Simulation summary

We ran GGA-PBEsol on MoV₈ (space group I4/mmm, tetragonal) and found that its mean atomic volume is 13 Å³/atom.

We ran vdW-DF2 on a (110) slab of FeGaV (with a thickness of about 10 Å) and found that its workfunction is 4.9 eV.

We ran r²SCAN on Br₆Cs₂MnSr (space group P3̄m1, trigonal) and found that its net magnetization is 0.5 μB per atom.

When neutral V(Se) in Cd₂Mg₂S₃Se (space group Cmmm, orthorhombic) (cell size N_atoms = 32) is calculated with PBEsol0, the calculated largest energy gap near the Fermi level is 2.165 eV and the calculated occupied-unoccupied gap is 2.165 eV.

When the (001) surface of LiO₆Si₂V pyroxene (9.9 Å thick film) is calculated with HISS (remark: doubtful: this k-mesh is coarse for a metal), the E_vac − E_VBM is 7.8 eV.

We ran MACE-MPA-0 (machine-learned potential) on Fe(Rh) (site 1 of 2) in NbRh (space group Pmma, orthorhombic) (1 out of 12) and found that its substitutional energy is 1.1 eV.

When Br₂Pb₂Se (space group R3̄m, rhombohedral) is calculated with r2SCAN+rVV10, the unit-cell edge length a is 4.368 Å, the c is 29.64 Å, the density ρ is 6.644 g cm⁻³, the nearest-neighbor distance averaged over all atoms is 3.048 Å and the average nearest-neighbor distance around Se (CN = 6) is 3.087 Å.

We ran HSE on a neutral Ge-on-Sc antisite in La3Sc2Ge3 (space group P63/mcm) (32-atom cell, from the pure elements) (remark: doubtful: it includes the strain energy of another functional's geometry) and found that its energy of formation is 0.5 eV.

When the (100) surface of Ga₂MgY₂ (space group P4/mbm, tetragonal) (11.0 Å thick film) is calculated with GGA-PBEsol, the workfunction is 3.3 eV.

When F₆Li₂Pb (space group P3̄1m, trigonal) is calculated with vdW-DF3-opt2 (remark: doubtful: it includes the strain energy of another functional's geometry), the formation energy per atom is -2.5 eV/atom.

When the (100) surface of InMgPt (space group I4mm, tetragonal) (12.1 Å thick film) is calculated with HSE, the electronic DOS in a window of about ±0.2 eV centered on the Fermi energy is 0.223 states/eV per atom.

We ran DFT-LDA on the (10-10) surface of CsMgI3 (space group P63/mmc) (21.1 Å film) and found that its E_vac − E_VBM is 5.5 eV.

When Al substituting for Si in La3Pd2Si2N3 (space group I4/mmm) (1 in 10) is calculated with HSE, the electronic DOS in a window of about ±0.4 eV centered on the Fermi energy is 0.264 states/eV per atom.

We ran HISS on Al₅Ni₃Ru₂ (space group Cmmm, orthorhombic) and found that its electronic DOS in a window of about ±0.2 eV centered on the Fermi energy is 0.305 states/eV per atom.

We ran PET-OMat-S (machine-learned potential) on As₈Ca₄Cu₅MnNi₂ (space group I4̄2m, tetragonal) and found that its G_VRH is 30.95 GPa, its Young's modulus (Voigt–Reuss–Hill average) is 81.44 GPa, its maximum zone-centre phonon frequency ω_max of the modelled cell is 250.8 cm-1, its energy relative to the composition-weighted average of Ca₂Cu₃NiAs₄ and Ca₂Mn₃NiAs₄ in their P4̄m2 forms is -15.66 meV per atom, its ν (Hill average) is 0.316 and its longitudinal sound velocity vl (polycrystalline) is 4.428 km s⁻¹.

We ran r²SCAN on CoMg3In (space group P4/mmm) and found that its mean atomic volume is 22 Å³/atom.

When the (001) surface of Pb2CdS3 (space group Immm) (18.2 Å film) is calculated with HSE, the E_vac − E_VBM is 4.6 eV.

We ran GGA-PBEsol on Si substituting for Al (site 2 of 3) in In2Ga2Al3N7 (space group R3m) (16.7% Si) (remark: doubtful) and found that its net spin magnetisation per cell is 0.386 Bohr magnetons and its highest spin moment of any atom is 0.040 Bohr magnetons.

We ran r²SCAN on O₃W (space group R3̄c, rhombohedral) and found that its unit-cell edge length a is 5.253 Å and its average nearest-neighbor distance around W (CN = 6) is 1.906 Å.

We ran SOGGA on a (010) slab of Ba₂S₃Y (thickness: approx. 13 Å, indexing: ordered cell) and found that its workfunction is 2.5 eV.

When O(F) (site 1 of 2) in F₆Li₂Ti (space group P4₂/mnm, tetragonal) (4.17% O-doped) is calculated with GGA-PBEsol, the net spin magnetisation per cell is 1 Bohr magnetons and the highest spin moment of any atom is 0.707 Bohr magnetons.

We ran DFT-LDA on the (110) surface of CN₃Zr₄ (space group P4/mmm, tetragonal) (6.9 Å thick film) (remark: doubtful) and found that its electronic DOS in a window of about ±0.2 eV centered on the Fermi energy is 0.226 states/eV per atom.

We ran r2SCAN+SOC on neutral V(Pd) in IrPdTi₆ (space group Pm3̄, cubic) (cell size N_atoms = 32) and found that its electronic DOS in a window of about ±0.4 eV centered on the Fermi energy is 1.338 states/eV per atom.

We ran r²SCAN on neutral Al(Ru) in Al₂PtRu (space group P4/mmm, tetragonal) (cell size N_atoms = 32) and found that its electronic DOS in a window of about ±0.4 eV centered on the Fermi energy is 0.216 states/eV per atom.